PBEsol ΔSCF on r²SCAN+rVV10 geometries gives a C atom (in a molecule with no bond to the surface; bonded to 3 H and C; one of 8 alike) of intact adsorbed Hf(NEt2)4 on α-cristobalite SiO2(101) with OSiMe3 and OH coverages of 2.4 and 2.4 nm⁻² (θ = 0.61 nm⁻²) (remark: not checked against measurements; one of several forms of this termination) a core-level C 1s binding-energy shift (relative to C bonded to 3 H and C in gaseous Hf(NEt2)4) of -0.63 eV.
HSE06 ΔSCF on r²SCAN+rVV10 geometries predicts that a C atom (in C16H41HfN4; bonded to 3 H and C; one of 8 alike) of reacted Hf(NEt2)4 (turned into C16H41HfN4 (with H from the slab, on O)) on hydroxylated monoclinic ZrO2(-111), with 4.5 bridging OH per nm² (coverage 0.56 per nm²) (remark: not checked against measurements; other products may be lower) has a core-level C 1s binding-energy shift (relative to C bonded to 3 H and C in gaseous Hf(NEt2)4) of -0.33 eV.
PBEsol ΔSCF on r²SCAN+rVV10 geometries gives a C atom (bonded to H and 2 C, and to Co of the surface; C-C 1.42 to 1.44 Å, C-surface Co 2.04 Å; one of 3 alike) of intact adsorbed aniline on adsorbate-free Co(0001) (θ = 1.19 nm⁻²) (remark: not checked against measurements) a core-level C 1s binding-energy shift (relative to C bonded to H and 2 C in gaseous aniline, a mean over 3 such atoms, after adding the adsorbate-free surface's work function) of -0.22 eV.
r²SCAN ΔSCF on r²SCAN+rVV10 geometries gives a C atom (in a molecule with no bond to the surface; bonded to 3 C) of intact adsorbed benzaldehyde on Ru(0001) with one fcc-bound H atom per top-layer Ru atom (θ = 0.99 nm⁻²) (remark: not checked against measurements; a charge-transfer final state, so the main line may lie higher) a core-level C 1s binding-energy shift (relative to C bonded to 3 C in gaseous benzaldehyde, after adding the adsorbate-free surface's work function) of -1.49 eV and a final-state (screening) part of the C 1s shift (relative to C bonded to 3 C in gaseous benzaldehyde, after adding the adsorbate-free surface's work function) of -1.80 eV.
HSE06 ΔSCF on r²SCAN+rVV10 geometries predicts that a C atom (bonded to 2 O and C) of intact adsorbed acetic acid on AlN(0001), with three F for every four top Al atoms (coverage 1.00 per nm²) (remark: not checked against measurements; the slab has an unscreened polarization field; a bond of the surface opens; less sure, as electrons probably drifted into a level that the hole pulls down) has a C 1s binding energy shift relative to C bonded to 2 O and C in gas-phase AcOH of 1.61 eV.
PBEsol ΔSCF on r²SCAN+rVV10 geometries gives a C atom (bonded to 3 H and Al; one of 2 alike) of intact adsorbed AlMe2Cl on bare monoclinic HfO2(001) (coverage 0.95 per nm²) (remark: not checked against measurements; the surface is metastable, as it has a lower form; a bond of the surface opens) a C 1s binding energy shift relative to C bonded to 3 H and Al in gas-phase AlMe2Cl of -1.53 eV.
HSE06 ΔSCF on r²SCAN+rVV10 geometries predicts that a C atom (in C2H6Al; bonded to 3 H and Al; one of 2 alike) of the adsorbed product of the step O-H* + AlMe3 → O-AlMe2* + CH4 on amorphous Al2O3 surface at a coverage of 7.2 OH per nm² (θ = 0.90 nm⁻²) (remark: not checked against measurements; one small patch, and a learned potential made the glass; the surface is metastable, as it has a lower form; the product may have lower forms) has a C 1s core-level shift with respect to C bound to 3 H and Al in gaseous TMA of -0.78 eV.
r²SCAN ΔSCF on r²SCAN+rVV10 geometries gives a C atom (in C2H6Al; bonded to 3 H and Al; one of 2 alike) of the adsorbed product of the step O-H* + AlMe3 → O-AlMe2* + CH4 on Ge(100)-(2×1) slab with one OH at the same end of every dimer in a row and one H at the opposite end (θ = 0.78 nm⁻²) (remark: not checked against measurements; the product may have lower forms) a C 1s core-level shift with respect to C bound to 3 H and Al in gaseous TMA of -1.72 eV, an initial-state term of the carbon 1s core-level shift (CLS), taking carbon bonded to 3 H and Al in an isolated Al(CH₃)₃ molecule as zero of -0.55 eV and a screening (final-state) component of the C 1s XPS shift relative to C bonded to 3 H and Al in free Al(CH3)3 molecules of -1.17 eV.
r²SCAN ΔSCF on HSE06 geometries predicts that a C atom (bonded to 3 Si at 1.83 to 1.85 Å and 1 Al at 1.91 Å; bonded to the added Al; 4.0 Å into the 4H-SiC from the interface at the Si face (0001) of 4H-SiC) at Al on Si's site with added H (charge 0; 1.5 Å into the 4H-SiC from the interface at the Si face (0001) of 4H-SiC) in a stack of nitrided SiO2 film on the polar 4H-SiC surfaces (remark: atoms' shifts narrowly missed their lab check; one small model of the interface) has a C 1s core-level shift (CLS) referenced to the average binding energy inside the 4H-SiC with the defect absent of -0.72 eV.
PBEsol ΔSCF on r²SCAN+rVV10 geometries predicts that a C atom (bonded to H, 2 C and Ru; one of 4 alike) of intact adsorbed RuCp2 on bare W(110) (coverage 0.88 per nm²) (remark: not checked against measurements; partly dissociated, with a bond stretched by over 18%) has a work-function-corrected C 1s BE shift (adsorbate-free surface Φ added) relative to C bonded to H, 2 C and Ru in gas-phase Ru(C5H5)2 of -0.74 eV.
HSE06 ΔSCF on r²SCAN+rVV10 geometries gives a C atom (in a molecule with no bond to the surface; bonded to 3 C and Ru; one of 2 alike) of intact adsorbed Ru(EtCp)2 on β-Si3N4(0001) surface with 6.0 NH2 and 6.0 NH groups per nm² (θ = 0.67 nm⁻²) (remark: not checked against measurements) a core-level C 1s binding-energy shift (relative to C bonded to 3 C and Ru in gaseous Ru(EtCp)2) of -0.87 eV.
PBEsol ΔSCF on r²SCAN+rVV10 geometries gives a C atom (bonded to 3 H and N; one of 2 alike) of intact adsorbed SiMe3(NMe2) on bare In0.5Ga0.5As(110) surface (θ = 0.69 nm⁻²) (remark: not checked against measurements; the alloy is an ordered stand-in) a C 1s binding energy shift vs. C bound to 3 H and N in gas-phase DMATMS of -0.70 eV.
PBEsol ΔSCF on r²SCAN+rVV10 geometries predicts that a C atom (bonded to 3 H and Si; one of 2 alike) of intact adsorbed SiMe2(NMe2)2 on clean (0001) surface of hexagonal La2O3 (θ = 0.83 nm⁻²) (remark: not checked against measurements; a little less sure, as it converged slowly) has a C 1s core-level shift with respect to C bound to 3 H and Si in gaseous bis(dimethylamino)dimethylsilane of -1.41 eV.
PBEsol ΔSCF on r²SCAN+rVV10 geometries predicts that a C atom (in C5HF6O2; bonded to O and 2 C; one of 2 alike) of reacted hexafluoroacetylacetone (enol) (split into C5HF6O2 (on Ga) and H (on O)) on amorphous InGaZnO4 with 6.9 OH per nm² (coverage 0.86 per nm²) (remark: not checked against measurements; one small patch, and a learned potential made the glass; the surface is metastable, as it has a lower form; other products may be lower; less sure, as electrons probably drifted into a level that the hole pulls down) has a core-level C 1s binding-energy shift (relative to C bonded to O and 2 C in gaseous Hhfac, a mean over 2 such atoms) of -1.94 eV.
RPBE ΔSCF on r²SCAN+rVV10 geometries gives a C atom (in C2H5; bonded to 3 H and C; one of 2 alike) of reacted GaEt3 (split into C2H5Ga (on Ir) and 2 × C2H5 (on Ir)) on adsorbate-free Ir(111) (θ = 0.98 nm⁻²) (remark: not checked against measurements; other products may be lower) a C 1s core-level shift vs. C bonded to 3 H and C in gaseous TEGa (adsorbate-free surface work function added) of -1.19 eV.
PBEsol ΔSCF on r²SCAN+rVV10 geometries gives a C atom (in C2H6In; bonded to 3 H and In; one of 2 alike) of the adsorbed product of the step InMe3 → InMe2* + Me* on bare TiN(100) surface (θ = 0.86 nm⁻²) (remark: not checked against measurements; the product may have lower forms) a chemical shift ΔEb of the C 1s core level, vacuum-referenced by adding the adsorbate-free surface's work function, relative to C bound to 3 H and In in an isolated In(CH3)3 molecule of -2.79 eV.